the reaction Al(CH3CH(CH2)CH3)2Cl* → Al(CH3CH(CH2)CH3)Cl* + CH3CH(CH2)CH3* on Al/Ru-terminated RuAl(110) was studied in harmonic transition-state theory on RPBE//rev-vdW-DF2, where its log₁₀ of the forward rate constant k_f (s⁻¹) at 200 °C equals 11.1, its log₁₀ of the forward rate constant k_f (s⁻¹) at 300 °C equals 11.5, its log₁₀ of the forward rate constant k_f (s⁻¹) at 400 °C equals 11.7, its log10 of the reverse reaction rate per site in s⁻¹ at unit coverages and 300 °C equals 8.4 and its log10 of the fraction of gas-phase collisions with the surface that lead to reaction at 300 °C equals -3.6.
Within HSE06, a germanium-on-magnesium substitution (GeMg) in ordered Mg0.5Zn0.5Se in P-4m2 (chemically ordered alloy) (remark: a charge may not be stable; the host's gap may be too narrow) is found to have a (2+/+) thermodynamic transition level above the valence band edge of 1.41 eV, a (2+/+) thermodynamic transition level below the conduction band edge of 1.53 eV, a (+/0) thermodynamic transition level above the valence band edge of 1.61 eV and a (+/0) thermodynamic transition level below the conduction band edge of 1.33 eV.
inward diffusion of S at the Al/Co-terminated CoAl(110) surface (1.5 S atoms/nm², from its most stable site on the surface to that 2.15 to 4.3 Å deep) was studied in r²SCAN+rVV10 + harmonic transition-state theory on rescaled rev-vdW-DF2 geometries and vibrations (remark: not checked against measurements; the slab may have a lower magnetic state; the saddle leads to a state with a displaced host atom), where its log10 of the rate coefficient in 1/s at 200 °C equals -81.2, its log10 of the rate coefficient in 1/s at 300 °C equals -64.9 and its log10 of the rate coefficient in 1/s at 400 °C equals -53.5.
A Ga atom (bonded to 6 O; 2.55 Å from the defect) at interstitial H (charge -1; as a hydroxyl; nearest metals Ga at 2.6 Å, In at 2.7 Å, In at 2.7 Å, In at 2.8 Å and Ga at 3.0 Å) in amorphous InGaO_x (In/Ga = 2/1) was studied in r2SCAN (remark: such values missed their lab check; a learned potential made the glass; it may ionize in a larger cell; metals trap two of the electrons, and in HSE06 such forms are almost never as stable as charge +1; the sign means little, as η is near 1), where its nuclear quadrupole coupling constant C_Q of ⁷¹Ga equals 20.0 MHz and its quadrupolar asymmetry equals 0.91.
(Na, Nb) co-substituted perovskite SrTiO3 (1 Na on Sr sites and 1 Nb on Ti sites per 8 formula units) (stress-free SQS, one configuration, sp. gr. Cm, pseudocubic c ≥ b ≥ a) was studied in r²SCAN+rVV10 (remark: not checked against measurements; the cell is polar, so this may be a frozen ferroelectric's response; omits the quantum motion that keeps real SrTiO3 non-polar; includes local shifts around the defects), where its ionic polarization calculated from formal charges equals 14.3 μC cm⁻².
Within r²SCAN ΔSCF on r²SCAN+rVV10 geometries, a Cl atom (bonded to Si, and to Zr of the surface; accepting an H bond from O) of intact adsorbed Si(nPr)Cl3 on hydroxylated monoclinic ZrO2(-111) surface (4.5 bridging OH/nm²) (θ = 0.75 nm⁻²) (remark: its lab check passed, but had no case like this; partly dissociated, with a bond stretched by over 18%; at best metastable, as a reacted form is lower; a bond of the surface opens) is found to have a Cl 2p3/2 BE (vs. E_vac of the adsorbate-free surface, one-point calibration to experiment) of 203.63 eV.
Within ωB97M-V//ωB97X-D3(BJ), the gas-phase oxidative addition Ru(cod)(CO)2 + CH3CH2I → Ru(C2H5)(cod)I(CO)2 (cod: 1,5-cyclooctadiene) (remark: this method missed its lab check on transition metals' reaction enthalpies) is found to have a Δ_rH(298 K) of -153.1 kJ mol⁻¹, a free enthalpy of reaction Δ_rG at 100 °C and 1 bar of -79.3 kJ mol⁻¹, a free enthalpy of reaction Δ_rG at 200 °C and 1 bar of -59.3 kJ mol⁻¹, a free enthalpy of reaction Δ_rG at 300 °C and 1 bar of -39.5 kJ mol⁻¹ and a free enthalpy of reaction Δ_rG at 400 °C and 1 bar of -19.8 kJ mol⁻¹.
Within r²SCAN+rVV10//rev-vdW-DF2, Si3H8(a) → SiH3SiH2SiH2(a) + H(a) on Ti5Si3(0001)-Si/Ti (remark: the same calculation in rev-vdW-DF2 missed its lab check; run without spin, with rev-vdW-DF2's change with spin added; the program warned about an electronic state; it probably has a faster way to split) is found to have an E_a from the adsorbed reactant of 0.32 eV and an E_TS relative to the gas-phase reactant of -2.42 eV.
Within r²SCAN+rVV10, the band of the scissor of SiH2 bonded to two Si (mixed with the antisymmetric deformation of SiH3 bonded to Si; one mode per cell) at the reacting site after the step Si2H6(g) → Si2H5* + H* (at the two atoms of one dimer (bare Si and bare Si)) on clean Si0.5Ge0.5(001)-2×1 (2.5 nm² cell) (remark: not checked against measurements; the product may have lower forms) is found to have an out-of-plane IR intensity per cell of 5.2 km/mol.
Within HSE06, an As vacancy near the interface of Al2O3 on an As-terminated In0.5Ga0.5As(001) surface (3.8 Å into the In0.5Ga0.5As from interface 1, the upper As-terminated (001) face of In0.5Ga0.5As against Al2O3, at a site bonded to 2 Ga + 2 In, Fermi level at the VBM of In0.5Ga0.5As, against grey As) (remark: one site in one model; includes a wider rearrangement of the stack; not converged with the cell's size; not checked against measurements) is found to have a defect formation energy in charge state -1 of 3.09 eV and a defect formation energy in charge state -2 of 3.88 eV.
The etch step *RuO2 + *O → RuO3(g) (the Ru is an adatom, and takes O from the terrace) on Ru(10-10) with its terrace covered by 1.1 O per nm² (0.92 nm^2 surface supercell) was studied in transition-state theory on r²SCAN+rVV10 (remark: not checked against measurements; a higher saddle may lie on the way; its electronic state is in doubt; r2SCAN+rVV10's magnetism here may be an artefact; the products lie above the transition state; the saddle may be that of another motion), where its log10[k(25 °C)/s⁻¹] for crossing the barrier equals 0.8, its log10[k(250 °C)/s⁻¹] for crossing the barrier equals 6.0 and its log10[k(600 °C)/s⁻¹] for crossing the barrier equals 8.7.
A C atom (in a molecule with no bond to the surface; bonded to 2 O and C) of intact adsorbed EtCOOH on hydroxylated α-Al2O3(0001), with 15.3 bridging OH per nm² (coverage 0.73 per nm²) was studied in r²SCAN ΔSCF on r²SCAN+rVV10 geometries (remark: not checked against measurements; less sure, as electrons probably drifted into a level that the hole pulls down), where its core-level C 1s binding-energy shift relative to C bonded to 2 O and C in gaseous EtCOOH equals -1.49 eV and its final-state (screening) part of the C 1s shift (relative to C bonded to 2 O and C in gaseous EtCOOH) equals -1.15 eV.